Simulation summary

When trigonal Se (space group P3221) (-1.5% uniaxial strain along [11-20]) is calculated with PBEsol+D3(BJ) (remark: doubtful: it relaxed to a cell whose proportions differ from the given one's by over 8%), the calculated band gap is 0.1 eV. Experiment gives unstrained Se (P3121) a band gap of 1.74 eV.
When AlBN2 (space group No. 156) (under 16 GPa pressure) is calculated with PBE0@PBE, the calculated band gap is 6.1 eV.